DFT results

Task: estimate the DFT-r2SCAN result for CoGe3 (cobalt germanide) [#142].
Answer: shortest Co–Ge bond length 2.40 Å and shortest Ge–Ge bond length 2.48 Å

Task: estimate the DFT-r2SCAN result for Ir2NiGa [P4/mmm].
Answer: incompressibility 263 GPa